First-principles data

With r²SCAN + spin-orbit coupling, we obtain for Rb3Ca2CdF9 in P-3m1 a valence spin splitting of 0.00 meV, a valence spin splitting coefficient α of 0.00 eV Å, a conduction spin splitting of 0.00 meV and a conduction spin splitting coefficient α of 0.00 eV Å.
Calculations on tantalum oxide phosphate (TaO(PO4)) in Cc with r²SCAN + spin-orbit coupling yield a valence spin splitting of 1 meV and a conduction spin splitting of 0.00 meV.
Calculations on K2V8O21 in C2/m with r²SCAN + spin-orbit coupling yield a valence spin splitting of 0.00 meV, a valence spin splitting coefficient α of 0.00 eV Å, a conduction spin splitting of 0.00 meV and a conduction spin splitting coefficient α of 0.00 eV Å.
With r²SCAN + spin-orbit coupling, we obtain for InAlSe3 in C2/m a valence spin splitting of 0.00 meV, a valence spin splitting coefficient α of 0.00 eV Å, a conduction spin splitting of 0.00 meV and a conduction spin splitting coefficient α of 0.00 eV Å.
Calculations on CaCO3-IIIb in P-1 with r²SCAN + spin-orbit coupling yield a valence spin splitting of 0.00 meV, a valence spin splitting coefficient α of 0.00 eV Å, a conduction spin splitting of 0.00 meV and a conduction spin splitting coefficient α of 0.00 eV Å.
Calculations on Sr3In2As4 in C2/c with r²SCAN + spin-orbit coupling yield a valence spin splitting of 0.00 meV, a valence spin splitting coefficient α of 0.00 eV Å, a conduction spin splitting of 0.00 meV and a conduction spin splitting coefficient α of 0.00 eV Å.
Calculations on C12H6N2S4 in P21/c with r²SCAN + spin-orbit coupling yield a valence spin splitting of 0.00 meV, a valence spin splitting coefficient α of 0.00 eV Å, a conduction spin splitting of 0.00 meV and a conduction spin splitting coefficient α of 0.00 eV Å.
With r²SCAN + spin-orbit coupling, we obtain for Bi2TeSI2 in Pm a valence spin splitting of 160 meV, a valence spin splitting coefficient α of 1.2 eV Å, a conduction spin splitting of 30 meV and a conduction spin splitting coefficient α of 0.99 eV Å.
Calculations on RbNiPaS3 in Cmcm with r²SCAN + spin-orbit coupling yield a valence spin splitting of 0.00 meV, a valence spin splitting coefficient α of 0.00 eV Å, a conduction spin splitting of 0.00 meV and a conduction spin splitting coefficient α of 0.00 eV Å.
With r²SCAN + spin-orbit coupling, we obtain for Na2Ag2ThSe4 in C2/m a valence spin splitting of 0.00 meV, a valence spin splitting coefficient α of 0.00 eV Å, a conduction spin splitting of 0.00 meV and a conduction spin splitting coefficient α of 0.00 eV Å.
With r²SCAN + spin-orbit coupling, we obtain for C13H10N2O6S in P-1 a valence spin splitting of 0.00 meV, a valence spin splitting coefficient α of 0.00 eV Å, a conduction spin splitting of 0.00 meV and a conduction spin splitting coefficient α of 0.00 eV Å.
Calculations on Cs2RbH3 in P-3m1 with r²SCAN + spin-orbit coupling yield a valence spin splitting of 0.00 meV, a valence spin splitting coefficient α of 0.00 eV Å, a conduction spin splitting of 0.00 meV and a conduction spin splitting coefficient α of 0.00 eV Å.
Calculations on BaLaAgSe3 in Pnma with r²SCAN + spin-orbit coupling yield a valence spin splitting of 0.00 meV, a valence spin splitting coefficient α of 0.00 eV Å, a conduction spin splitting of 0.00 meV and a conduction spin splitting coefficient α of 0.00 eV Å.
With r²SCAN + spin-orbit coupling, we obtain for Ba2HfTe4 in P21/m a valence spin splitting of 0.00 meV, a valence spin splitting coefficient α of 0.00 eV Å, a conduction spin splitting of 0.00 meV and a conduction spin splitting coefficient α of 0.00 eV Å.
Calculations on La4O3Br4 in Pmm2 with r²SCAN + spin-orbit coupling yield a valence spin splitting of 0.00 meV and a conduction spin splitting of 0.00 meV.
Calculations on CaWO4·2H2O in C2/c with r²SCAN + spin-orbit coupling yield a valence spin splitting of 0.00 meV, a valence spin splitting coefficient α of 0.00 eV Å, a conduction spin splitting of 0.00 meV and a conduction spin splitting coefficient α of 0.00 eV Å.
With r²SCAN + spin-orbit coupling, we obtain for Rb2HgO in Cm a valence spin splitting of 49 meV, a conduction spin splitting of 79 meV and a conduction spin splitting coefficient α of 0.44 eV Å.
With r²SCAN + spin-orbit coupling, we obtain for Ba5(BO3)3Br in C2221 a valence spin splitting of 0.00 meV and a conduction spin splitting of 0.00 meV.
With r²SCAN + spin-orbit coupling, we obtain for Cs2PdI6 in I4/mmm a valence spin splitting of 0.00 meV, a valence spin splitting coefficient α of 0.00 eV Å, a conduction spin splitting of 0.00 meV and a conduction spin splitting coefficient α of 0.00 eV Å.
With r²SCAN + spin-orbit coupling, we obtain for CaIn2Te4 in I422 a valence spin splitting of 16 meV, a conduction spin splitting of 0.00 meV and a conduction spin splitting coefficient α of 0.10 eV Å.
Calculations on BaPdUO6 in P-31c with r²SCAN + spin-orbit coupling yield a valence spin splitting of 0.00 meV, a valence spin splitting coefficient α of 0.00 eV Å, a conduction spin splitting of 0.00 meV and a conduction spin splitting coefficient α of 0.00 eV Å.
Calculations on Rb2TlSbO4 in I-4 with r²SCAN + spin-orbit coupling yield a valence spin splitting of 0.00 meV and a conduction spin splitting of 310 meV.
Calculations on C26H24Cd2N6O14 in P-1 with r²SCAN + spin-orbit coupling yield a valence spin splitting of 0.00 meV, a valence spin splitting coefficient α of 0.00 eV Å, a conduction spin splitting of 0.00 meV and a conduction spin splitting coefficient α of 0.00 eV Å.
Calculations on PbHgCdF6 in P-31c with r²SCAN + spin-orbit coupling yield a valence spin splitting of 0.00 meV, a valence spin splitting coefficient α of 0.00 eV Å, a conduction spin splitting of 0.00 meV and a conduction spin splitting coefficient α of 0.00 eV Å.
With r²SCAN + spin-orbit coupling, we obtain for Tl2SbBr5 in C2 a valence spin splitting of 61 meV and a conduction spin splitting of 4 meV.
Calculations on NaMgBr2Cl in Cmcm with r²SCAN + spin-orbit coupling yield a valence spin splitting of 0.00 meV, a valence spin splitting coefficient α of 0.00 eV Å, a conduction spin splitting of 0.00 meV and a conduction spin splitting coefficient α of 0.00 eV Å.
With r²SCAN + spin-orbit coupling, we obtain for K2PdHgH6 in Fm-3m a valence spin splitting of 0.00 meV, a valence spin splitting coefficient α of 0.00 eV Å, a conduction spin splitting of 0.00 meV and a conduction spin splitting coefficient α of 0.00 eV Å.
With r²SCAN + spin-orbit coupling, we obtain for C12H19Cl2N3OPd in P-1 a valence spin splitting of 0.00 meV, a valence spin splitting coefficient α of 0.00 eV Å, a conduction spin splitting of 0.00 meV and a conduction spin splitting coefficient α of 0.00 eV Å.
Calculations on MgAu2F8 in P21/c with r²SCAN + spin-orbit coupling yield a valence spin splitting of 0.00 meV, a valence spin splitting coefficient α of 0.00 eV Å, a conduction spin splitting of 0.00 meV and a conduction spin splitting coefficient α of 0.00 eV Å.
Calculations on Cd2SbBr in I-42d with r²SCAN + spin-orbit coupling yield a valence spin splitting of 54 meV, a conduction spin splitting of 0.00 meV and a conduction spin splitting coefficient α of 0.09 eV Å.
Calculations on CsBiZn2Cl8 in R-3 with r²SCAN + spin-orbit coupling yield a valence spin splitting of 0.00 meV, a valence spin splitting coefficient α of 0.00 eV Å, a conduction spin splitting of 0.00 meV and a conduction spin splitting coefficient α of 0.00 eV Å.
Calculations on laurionite (lead chloride hydroxide) with r²SCAN + spin-orbit coupling yield a valence spin splitting of 0.00 meV, a valence spin splitting coefficient α of 0.00 eV Å, a conduction spin splitting of 0.00 meV and a conduction spin splitting coefficient α of 0.00 eV Å.